Relaxed structures from a DFT study of an In vacancy near the interface of HfO2 on In-terminated InAs(001)

They can include metastable forms and reference structures, such as a clean host or a free molecule. Learned potentials proposed many of the starting structures, and made any amorphous part.

A periodic cell (As80H4Hf84In95O190, charge -3), relaxed in HSE06:
453
Lattice="12.2171 12.2171 0 -12.2171 12.2171 0 -0.5656 0.4822 28.2393" pbc="T T T"
In 5.659 9.529 0.02
O -11.122 12.872 0.091
In -0.144 9.171 0.349
In -0.14 14.937 0.258
In -6.267 15.475 0.278
In 5.889 15.514 0.291
In -3.559 6.94 0.38
In -3.616 19.081 0.42
In 9.326 11.909 0.463
In 0.306 2.615 0.574
In -2.916 11.842 0.576
In 3.112 5.686 0.698
In 2.79 12.225 0.794
In 2.745 18.734 0.778
In -9.271 12.18 0.918
As -1.566 20.159 1.628
As -4.781 4.881 1.715
As 1.228 16.819 1.748
As 4.445 7.771 1.783
As 7.355 10.769 1.753
As 10.446 13.833 1.823
As -4.8 17.097 1.782
As -1.553 7.519 1.885
As -7.671 7.993 1.868
As -4.848 10.713 1.868
As -1.769 13.785 1.907
As 4.531 13.834 1.915
As 1.132 4.653 2.001
As -7.63 13.897 1.974
As 1.298 10.588 2.1
As 1.291 22.835 2.136
In -3.123 9.133 3.246
In -0.308 18.423 3.219
In -3.188 3.369 3.339
In 9.005 9.282 3.252
In 2.915 15.404 3.283
In -3.303 15.459 3.294
In 2.869 3.21 3.353
In -6.262 6.296 3.363
In 5.911 6.339 3.412
In -0.175 12.258 3.446
In 5.988 12.303 3.428
In 11.977 12.347 3.421
In 2.845 9.034 3.522
In -6.193 12.314 3.456
In 2.945 21.429 3.556
As -1.49 4.923 4.61
As 1.145 7.437 4.699
As 1.383 13.879 4.85
As 7.507 13.928 4.839
As 4.38 16.963 4.845
As 1.346 1.659 4.894
As 4.377 4.763 4.9
As -4.696 7.752 4.899
As 7.52 7.805 4.889
As -1.746 10.736 4.902
As 4.428 10.742 4.884
As 10.441 10.801 4.898
As -4.718 13.908 4.929
As -1.74 16.917 4.854
As 1.294 19.846 4.865
As -7.763 10.83 4.99
In -0.271 3.289 6.266
In -3.129 6.108 6.279
In -0.077 9.142 6.268
In 5.929 15.413 6.348
In -0.188 21.474 6.344
In 2.77 6.302 6.371
In -6.21 9.263 6.428
In 5.968 9.302 6.434
In -3.209 12.304 6.408
In 2.896 12.308 6.356
In -9.363 12.364 6.414
In 8.965 12.381 6.41
In -6.32 15.438 6.381
In -0.155 15.391 6.357
In 2.845 18.407 6.425
In -3.239 18.452 6.397
As -1.661 1.669 7.876
As 1.296 4.719 7.927
As -1.702 7.729 7.863
As 4.405 7.751 7.905
As 1.371 10.749 7.855
As -7.851 13.915 7.931
As -1.666 13.854 7.899
As 4.374 13.896 7.887
As -4.792 16.959 7.924
As 7.44 16.961 7.874
As -1.7 19.968 7.921
As 4.4 19.967 7.906
As 1.362 22.977 7.893
As -4.719 10.797 7.99
As 7.494 10.819 7.977
As 1.299 16.931 7.972
In -3.214 3.216 9.329
In -3.203 15.428 9.349
In 2.821 3.231 9.44
In 2.904 9.277 9.433
In -6.328 12.347 9.392
In -0.15 12.258 9.37
In 5.89 12.358 9.395
In 2.862 15.409 9.448
In 5.92 18.459 9.437
In 2.897 21.483 9.448
In -0.183 24.513 9.371
In -0.197 6.28 9.45
In 5.893 6.264 9.463
In -3.171 9.199 9.458
In -0.194 18.503 9.502
In -3.202 21.463 9.488
As -4.751 13.905 10.816
As 7.467 13.915 10.816
As -1.791 4.775 10.948
As 1.299 13.848 10.905
As -10.929 13.857 10.908
As 4.311 4.802 11.002
As -4.784 7.743 11.025
As 1.346 7.809 11.025
As -1.554 10.67 10.969
As -7.783 10.784 10.967
As 4.441 10.788 10.965
As -1.79 16.991 10.971
As 4.325 17.017 10.994
As -4.785 19.971 11.037
As -1.56 22.911 10.98
As 1.347 20.033 11.051
In -3.241 12.239 12.173
In 8.968 12.26 12.189
In -6.229 15.495 12.306
In 6.004 15.503 12.317
In -0.276 3.186 12.365
In -9.382 12.326 12.371
In 2.851 12.326 12.375
In -0.26 15.394 12.369
In -3.272 6.248 12.593
In 2.806 6.324 12.622
In -6.25 9.307 12.58
In 5.968 9.322 12.589
In -3.274 18.483 12.608
In 2.82 18.535 12.627
In 0 9.322 12.739
In -0.016 21.556 12.75
As -7.724 13.873 13.669
As -1.969 13.892 13.716
As 4.501 13.881 13.674
As 10.24 13.907 13.739
As -4.503 10.791 13.916
As 7.716 10.803 13.927
As 1.253 4.588 14.008
As 1.254 16.814 14.006
As -4.881 16.9 14.114
As 7.352 16.892 14.131
As -1.626 7.641 14.161
As -7.915 7.945 14.181
As 4.308 7.938 14.176
As -10.71 11.04 14.234
As 1.525 11.026 14.223
As -1.637 19.89 14.179
In -6.213 12.352 15.119
In 6.002 12.357 15.132
In -9.129 15.375 15.228
In 3.093 15.388 15.222
In -0.384 0.435 15.315
In -0.373 12.63 15.286
In -0.68 5.53 15.513
In 8.542 14.94 15.506
In -3.664 14.966 15.459
In -0.671 17.782 15.507
In -6.622 18.295 15.495
In 5.6 18.297 15.485
In -2.809 9.458 15.648
In -2.814 21.706 15.679
In -8.992 9.727 15.946
In 3.246 9.71 15.941
O -1.125 10.774 15.988
O -2.121 4.128 16.126
O 3.922 4.892 16.068
O -2.107 16.372 16.09
O 3.921 17.121 16.057
O -1.152 23.04 16.059
O -7.086 10.833 16.224
O 5.152 10.819 16.23
O -5.552 13.908 16.433
O 6.686 13.908 16.451
O 2.687 13.945 16.585
O -9.508 13.951 16.621
O -0.144 1.983 16.81
O -0.17 14.183 16.783
H -3.954 9.291 16.922
H 8.238 9.33 16.936
O 9.415 13.936 17.206
O -2.82 13.977 17.151
O 1.585 9.253 17.291
O 1.561 21.517 17.323
O 5.624 6.331 17.643
O -3.778 6.532 17.638
O -1.288 8.334 17.568
O 5.621 18.561 17.628
O -1.309 20.593 17.601
O -0.42 5.356 17.688
Hf -0.267 10.099 17.703
O -0.435 17.621 17.682
O -3.784 18.776 17.666
Hf -1.502 3.231 17.839
O -8.109 9.085 17.809
O 4.133 9.057 17.808
Hf -1.509 15.463 17.806
Hf -0.278 22.354 17.759
Hf 1.438 13.9 18.015
Hf 3.867 5.298 18.074
Hf -10.76 13.929 18.054
Hf 3.863 17.529 18.067
Hf -6.555 10.39 18.181
Hf 5.673 10.372 18.189
O 0.801 11.933 18.267
O -11.429 11.968 18.34
Hf -6.379 14.037 18.268
Hf 5.838 14.05 18.285
O -7.51 15.594 18.326
O 4.691 15.593 18.302
O -4.694 11.409 18.449
Hf -1.975 6.715 18.488
O -2.1 10.897 18.521
O 7.529 11.409 18.545
O -7.327 12.307 18.512
O 4.915 12.3 18.495
O 2.277 16.171 18.545
Hf -1.979 18.962 18.508
O 2.286 3.928 18.567
O 10.111 10.916 18.635
O 2.297 6.544 18.695
Hf -3.144 12.721 18.737
O 2.292 18.79 18.688
Hf 9.07 12.731 18.823
Hf -5.129 6.822 18.977
O -5.317 8.902 18.958
O 6.913 8.899 18.986
Hf -5.139 19.04 19.003
O -2.468 4.597 19.143
Hf 2.571 8.687 19.078
O -2.475 16.816 19.129
Hf 2.568 20.928 19.097
O 0.109 3.098 19.227
O -4.661 14.253 19.245
O 0.11 15.327 19.171
O 7.553 14.262 19.275
Hf 0.77 17.403 19.431
Hf 0.769 5.168 19.457
O 0.472 9.61 19.645
O 2.61 13.537 19.65
O -2.187 14.346 19.61
O -2.19 2.135 19.659
Hf -3.574 9.967 19.665
Hf 8.626 9.981 19.745
O 2.899 10.606 19.739
O -9.609 13.555 19.709
O 0.455 21.857 19.694
O -3.207 7.782 19.828
O -9.322 10.618 19.797
O -3.206 20.016 19.873
O -0.465 6.86 19.96
O 4.348 17.362 20.031
O -0.471 19.098 19.982
O -4.987 5.088 20.051
O 4.358 5.148 20.052
O -4.979 17.305 20.079
O 4.321 7.938 20.197
O -7.899 7.963 20.188
O -6.87 10.494 20.245
O 5.327 10.465 20.247
Hf -8.714 15.458 20.24
Hf 3.462 15.457 20.226
Hf -3.754 15.727 20.301
Hf 8.463 15.742 20.327
Hf -11.008 11.515 20.442
Hf 1.208 11.49 20.386
O -7.149 14.125 20.437
O 5.04 14.125 20.417
Hf 4.228 12.145 20.455
Hf -7.98 12.158 20.49
O -0.47 12.558 20.534
O -3.197 11.837 20.608
O 11.728 12.546 20.631
O 8.997 11.865 20.76
O 2.136 4.898 21.002
O 2.135 17.159 20.974
Hf -0.705 2.395 21.141
O 1.819 7.862 21.088
Hf -0.67 14.614 21.077
O 1.819 20.105 21.11
O -1.995 9.543 21.17
Hf -0.082 8.431 21.256
Hf -0.076 20.657 21.282
O -2.017 21.769 21.259
O -0.303 4.56 21.415
Hf 3.443 6.527 21.415
O -5.349 7.326 21.433
O -0.294 16.774 21.376
Hf 3.452 18.764 21.406
Hf -6.591 8.94 21.499
Hf 5.588 8.925 21.522
O -5.362 19.54 21.476
O -4.534 9.781 21.654
O 7.645 9.779 21.712
O 2.627 12.188 21.796
O 1.245 14.773 21.789
O 1.175 2.537 21.918
O -9.586 12.211 21.855
O 5.794 12.362 21.901
O -2.506 3.271 21.989
O -3.362 5.871 22.028
Hf -3.354 7.983 21.986
Hf -1.686 11.55 22.018
O -6.444 12.364 21.962
O -5.247 15.517 22.037
O -2.494 15.478 21.952
O 6.954 15.531 22.012
Hf -3.367 20.188 22.027
O 0.374 10.456 22.125
Hf 10.549 11.526 22.125
O -3.356 18.093 22.051
O 0.378 22.678 22.19
Hf -5.339 5.332 22.307
O -8.49 15.118 22.282
O 3.732 15.155 22.264
Hf -5.332 17.535 22.342
O -7.241 17.854 22.539
O 4.975 17.862 22.476
O -1.381 7.454 22.619
Hf -6.703 14.189 22.64
Hf 5.499 14.191 22.597
O -1.111 1.192 22.733
O -1.014 13.409 22.674
O -1.378 19.686 22.66
Hf -1.696 5.104 22.837
O -7.99 8.087 22.777
O 4.188 8.072 22.784
Hf -1.659 17.342 22.799
Hf 1.368 4.497 22.902
Hf 1.418 16.712 22.867
O -3.26 12.403 23.139
O -6.595 10.092 23.246
O 5.535 10.124 23.25
Hf -5.056 11.442 23.25
Hf 7.11 11.42 23.203
Hf 2.314 13.69 23.207
O 2.684 5.919 23.299
Hf -9.894 13.707 23.265
O 2.722 18.134 23.293
O 9.007 12.236 23.47
O 0.078 17.867 23.816
O 0.038 5.625 23.877
O -3.636 8.11 23.942
O -1.478 10.686 23.945
Hf -2.422 14.185 23.899
O -3.637 20.293 23.982
O -8.121 13.307 24.119
O 4.072 13.277 24.065
O 6.675 13.288 24.09
Hf 9.817 14.162 24.071
O -1.165 15.764 24.099
O -1.38 22.852 24.087
O -1.172 3.518 24.178
O -5.527 13.276 24.163
O -5.452 5.399 24.307
Hf 0.608 10.613 24.342
O 1.009 12.657 24.309
O 1.857 15.397 24.295
O -5.313 17.552 24.335
O 1.879 3.226 24.363
Hf 4.438 6.209 24.428
O -11.212 12.671 24.378
Hf 4.548 18.392 24.407
Hf 0.724 22.827 24.421
O -2.444 5.773 24.647
Hf -7.951 9.278 24.564
Hf 4.181 9.282 24.578
O 0.305 8.602 24.656
O -9.475 10.607 24.711
O 2.657 10.596 24.747
O -2.392 17.981 24.677
O 0.372 20.823 24.718
Hf -1.663 7.818 24.791
Hf -1.643 20.064 24.818
O -3.839 15.223 24.914
O 8.317 15.26 24.866
O 7.707 10.532 24.996
O -4.354 10.627 24.985
O 5.708 7.821 25.053
O -6.462 7.866 25.074
O 3.116 7.68 25.261
O 3.188 19.893 25.265
O -8.122 16.805 25.428
O 4.101 16.789 25.38
O -1.646 13.24 25.477
O 10.656 13.153 25.57
Hf 7.43 8.57 25.734
Hf -4.729 8.659 25.708
Hf 9.576 11.202 25.678
Hf -0.651 17.038 25.706
Hf -0.721 4.802 25.8
Hf -2.419 11.212 25.837
Hf -4.024 4.906 25.894
Hf -3.96 17.088 25.885
O -2.515 9.12 26.049
O -7.161 10.485 26.044
Hf 3.863 12.242 26.017
Hf -8.278 12.307 26.026
Hf -5.138 14.01 26.027
Hf 6.973 14.053 25.968
O -2.556 21.35 26.05
O 4.976 10.396 26.085
O -0.134 11.209 26.131
Hf 1.35 19.591 26.107
Hf 1.241 7.467 26.19
Hf 0.314 13.247 26.232
O 1.359 17.561 26.175
O -0.69 19.048 26.243
Hf 2.522 3.739 26.299
O 1.317 5.354 26.311
O -0.746 6.82 26.256
Hf -11.832 13.243 26.326
Hf 2.54 15.896 26.271
O 2.399 13.669 26.415
O -9.751 13.76 26.439
O 0.28 23.345 26.364
O -4.175 6.812 26.58
O 0.239 15.353 26.558
O -4.15 18.965 26.623
O 0.212 3.11 26.67
O 8.225 12.732 26.652
O 5.263 13.434 26.667
O -6.893 13.484 26.735
O -3.919 12.694 26.767
O -2.344 4.426 26.887
O -5.297 15.844 27.001
O 6.838 15.863 26.959
O -2.192 16.575 26.957
H 2.79 7.019 27.423
H 2.874 18.919 27.421
O 0.822 8.673 27.604
O -5.285 8.963 27.642
O 6.89 8.864 27.67
O 10.103 11.171 27.677
O -2.131 11.086 27.85
O 1.002 20.66 27.759
O -8.693 11.503 27.867
O 3.47 11.491 27.868
O 3.395 16.265 27.958
O -8.776 16.547 28.029
In -7.007 10.125 28.224
O 0.343 13.416 28.23
In -0.378 22.249 28.211
